orthorhombic CoVZr2H6 (#38) by DFT (PBE) -> net magnetic moment μ 0.13 Bohr magnetons per atom
orthorhombic TaCrO4 (#65) by DFT (PBEsol) -> net magnetic moment μ 0.50 Bohr magnetons per atom